Crystal, Space group, System, Method, Remark, Result
InAg₂Ta, "F4̄3m, cubic", -, LDA, -, ΔH_f 0.37 eV/atom
Nb₂Ta₃VC₆, "P3m1, trigonal", -, PBEsol, -, lowest optical phonon frequency at Γ (imaginary shown as negative) 87.47 1/cm
Si₆Sn₂CGe₃, "Fmm2, orthorhombic", -, r2SCAN, -, average distance between Sn and its 4 nearest neighbours 2.579 Å
Rh₉WCr₂, "P3̄m1, trigonal", -, WC, -, density of states N(E) averaged over approximately E_F ± 0.4 eV 0.946 states/eV per atom; spin polarisation in the vicinity of the Fermi level 31.60 %; largest atomic spin magnetic moment 2.193 μB
Tl₂AgAsTe₂, "I4̄m2, tetragonal", -, mBEEF, -, computed electronic band gap 0.00 eV
TlLaHgBr6, P312, at 1 GPa, HSE06, -, cell volume per atom 36.7 Å^3/atom
F, "R3̄m, rhombohedral", at p = 1.5 GPa, rVV10, -, computed electronic band gap 1.60 eV
LiAu₃Hf₂, "P4mm, tetragonal", keeping the Hf₂Au₃Cu lattice, HSE06, -, computed electronic band gap 0.00 eV
LiBa2AgAs2, P-6m2, -, PBEsol, -, cell volume per atom 26.6 Å^3/atom
Cu₂TeCl₆, "R3̄, rhombohedral", -, rVV10, without LO-TO splitting, highest-frequency Γ mode without LO–TO splitting 248 1/cm
MnPb2, I4/mcm, -, PBEsol+DMFT, -, largest local d moment surviving at long times in the paramagnet 3.612 μB; max. d-shell μ_inst 3.731 μB
CoRuMgSi, "F4̄3m, cubic", -, AM05, -, computed electronic band gap 0.00 eV